First-principles data

* Si0.5Ge0.5(100)-(2×1), with one H on each dimer atom, then modified (added HCl: 2.4 per nm²), recoil ejection of SiCl3 from the surface, kick along the outward normal to the group SiCl3 as a whole, which has 1 Si-Ge bond to the surface and whose Si lies 1.08 Å below the highest atom, 1.22 nm² cell at 0 K, one trajectory after a recoil of 3.928 eV: r2SCAN molecular dynamics pull-back force on SiCl3 at 22.79 fs 1.79 eV/Å, pull-back force on SiCl3 at 46.99 fs 1.87 eV/Å, pull-back force on SiCl3 at 77.79 fs 1.77 eV/Å, pull-back force on SiCl3 at 119.59 fs 1.44 eV/Å, pull-back force on SiCl3 at 185.59 fs 0.47 eV/Å